Simulation summary

Q: What does r²SCAN give for double perovskite IrNaO₆Sm₂?
A: The mean Na Bader volume is 6.9 Å^3, the mean Sm Bader volume is 15.2 Å^3, the mean Ir Bader volume is 11.0 Å^3 and the mean O Bader volume is 13.0 Å^3.

Q: What does r2SCAN+rVV10 give for CsNaSe (P4/nmm, #129)?
A: The mean Cs Bader volume is 40.2 Å^3, the mean Na Bader volume is 10.0 Å^3 and the mean Se Bader volume is 47.9 Å^3.

Q: What does r2SCAN+rVV10 give for C₅H₄Br₂CuN (P2₁/c, #14)?
A: The mean N Bader volume is 13.4 Å^3, the mean H Bader volume is 6.2 Å^3, the mean Cu Bader volume is 13.9 Å^3, the mean C Bader volume is 10.4 Å^3 and the mean Br Bader volume is 33.3 Å^3.

Q: What does r²SCAN give for Al₃Pd₅ (Pbam, #55)?
A: The mean Pd Bader volume is 19.0 Å^3 and the mean Al Bader volume is 6.4 Å^3.

Q: What does r2SCAN+rVV10 give for C6H2ClLi2N9 (P1)?
A: The mean Li Bader volume is 3.5 Å^3, the mean C Bader volume is 4.7 Å^3, the mean N Bader volume is 14.9 Å^3, the mean H Bader volume is 3.0 Å^3 and the mean Cl Bader volume is 34.3 Å^3.

Q: What does r²SCAN give for HfNiCuSi2 (I-4m2)?
A: The mean Hf Bader volume is 13.7 Å^3, the mean Ni Bader volume is 12.8 Å^3, the mean Cu Bader volume is 12.2 Å^3 and the mean Si Bader volume is 14.7 Å^3.

Task: estimate the r²SCAN result for CuScOTe (P4/nmm).
Answer: mean Cu Bader volume 13.4 Å^3, mean Sc Bader volume 10.0 Å^3, mean O Bader volume 12.3 Å^3 and mean Te Bader volume 31.5 Å^3

Task: estimate the r²SCAN result for As₂Ni₂Y (P4/nmm, #129).
Answer: mean Y Bader volume 15.0 Å^3, mean Ni Bader volume 13.2 Å^3 and mean As Bader volume 19.0 Å^3

Task: estimate the r²SCAN result for La₂Mg₅Y (I4/mmm, #139).
Answer: mean La Bader volume 31.9 Å^3, mean Y Bader volume 25.1 Å^3 and mean Mg Bader volume 27.0 Å^3

Q: What does r²SCAN give for CaIrLa₂O₆ (P2₁/c, #14)?
A: The mean Ca Bader volume is 10.6 Å^3, the mean La Bader volume is 18.3 Å^3, the mean Ir Bader volume is 12.1 Å^3 and the mean O Bader volume is 13.0 Å^3.

Task: estimate the r²SCAN result for Ce₂CuLiO₂Te₂ (P4̄m2, #115).
Answer: mean Li Bader volume 3.5 Å^3, mean Ce Bader volume 19.5 Å^3, mean Cu Bader volume 17.0 Å^3, mean O Bader volume 13.4 Å^3 and mean Te Bader volume 38.6 Å^3

Q: What does r2SCAN+rVV10 give for GaSiTe₃ (P3̄1m, #162)?
A: The mean Ga Bader volume is 15.7 Å^3, the mean Si Bader volume is 16.2 Å^3 and the mean Te Bader volume is 38.1 Å^3.

Task: estimate the r2SCAN+U result for Ba₄Nb₃O₁₂Pu (Im3̄m, #229).
Answer: mean Ba Bader volume 22.6 Å^3, mean Pu Bader volume 16.1 Å^3, mean Nb Bader volume 9.9 Å^3 and mean O Bader volume 13.4 Å^3

Task: estimate the r²SCAN result for Ba₂NbO₆Rh (Fm3̄m, #225).
Answer: mean Ba Bader volume 20.7 Å^3, mean Rh Bader volume 11.5 Å^3, mean Nb Bader volume 8.9 Å^3 and mean O Bader volume 11.8 Å^3

Q: What does r2SCAN+rVV10 give for As₂CaHgSr (Cmc2₁, #36)?
A: The mean Sr Bader volume is 20.5 Å^3, the mean Ca Bader volume is 13.9 Å^3, the mean Hg Bader volume is 26.6 Å^3 and the mean As Bader volume is 34.9 Å^3.

Task: estimate the r2SCAN+rVV10 result for C18H38FeN14Ni (P-1).
Answer: mean Ni Bader volume 9.4 Å^3, mean Fe Bader volume 7.8 Å^3, mean C Bader volume 8.5 Å^3, mean N Bader volume 15.7 Å^3 and mean H Bader volume 5.0 Å^3